DFT results

- bare TiN(100), tricarbonyl(trimethylenemethane)ruthenium adsorbed on a full inhibitor layer of butylphosphonic acid (bound by BuPO3H2 → PC4H10O3* + ½ H2; 5.6 per nm²), less one molecule per cell,, 1.78 nm² cell: r2SCAN+rVV10 shortest H(molecule)–H(inhibitor) distance 2.13 angstrom, height of the precursor's Ru relative to the undisturbed layer's topmost non-H atom 2.1 angstrom, net Bader charge on the adsorbed molecule -0.01 e
- HfO2 with the monoclinic P21/c structure, Yb acceptors on 12.5% of the cation sublattice, O-site vacancies (3.12%) providing charge compensation, stress-free, one quasi-random Hf28Yb4O62 cell: LDA (remark: not checked against measurements) ⟨ε∞⟩ 4.82
- surface dissociation step CH3CH2CH2CH3* + * → CH3CH2CH2CH2* + H* on Co/Si-terminated CoSi(100): harmonic transition-state theory on rev-vdW-DF2 (remark: this method missed its lab check on barriers; the barrier may be too low, as DFT didn't follow the whole path) log10 of the rate constant of the forward reaction in s⁻¹ at 200 °C 4.9, log10 of the rate constant of the forward reaction in s⁻¹ at 300 °C 6.2, log10 of the rate constant of the forward reaction in s⁻¹ at 400 °C 7.1, base-10 logarithm of the per-site reverse rate constant in s⁻¹ at 300 °C and unit coverages 7.2, log10 of the reactive sticking coefficient at 300 °C -4.9
- amorphous SiO2 with 4.1 OH per nm², reaction Mo(C6H6)2 → Mo(C6H6)* + C6H6, 1.45 nm² cell: optB88-vdW//r2SCAN+rVV10 (remark: r2SCAN+rVV10 missed its lab check on barriers; a lower path may exist; a structure isn't fully relaxed; one patch of a glass that a learned potential made; the products lie above the transition state; the slab has a lower form) ΔE‡ relative to the separated reactants 0.43 eV
- freestanding ZrO2 membrane with (001) faces and 6 cation layers, derived from the monoclinic P21/c polymorph, with 4 H2O taken up on each face per 27 Å² cell: HSE06 on r2SCAN+rVV10 geometries (remark: not checked against measurements) E_rel w.r.t. monoclinic P21/c bulk and H2O(g) at 0 K -190.7 meV per cation
- amorphous InGaZnO4, O atom (bonded to 3 In; 3.29 Å from the defect) at an O vacancy (charge 0; the missing O was bonded to 1 In and 3 Ga; nearest metals Ga at 1.8 Å, Ga at 2.3 Å, Ga at 2.3 Å, In at 2.4 Å and Ga at 3.6 Å): r²SCAN (remark: such values missed their lab check; a learned potential made the glass; it may ionize in a larger cell) ¹⁷O quadrupole coupling C_Q (eQV_zz/h) 4.23 MHz, EFG asymmetry parameter η 0.50
- amorphous InGaZnO_x (In/Ga/Zn molar ratio 10/1/1), Zn atom (bonded to 4 O; 3.05 Å from the defect) at an O vacancy holding one H (charge +1; as H on metal; the missing O was bonded to 3 In; nearest metals In at 2.1 Å, In at 2.3 Å, In at 2.4 Å, In at 2.9 Å and Zn at 3.2 Å): LAK on r2SCAN geometries (remark: such values missed their lab check; a learned potential made the glass) electric quadrupole interaction constant C_Q(⁶⁷Zn) 18.5 MHz
- gaseous GaMe2(O2CH)⁺, doublet, cation of: (formato)dimethylgallium: ωB97X-D3(BJ) shortest distance from the central gallium atom to a ligand carbon atom 1.934 angstrom, largest Ga–C separation between centre and ligand 2.255 angstrom, centre-to-ligand Ga–O distance 1.957 angstrom, C-Ga-C bond angle 106 °, C-Ga-O bond angle (min.) 101 °, maximum C–Ga–O valence angle 136 °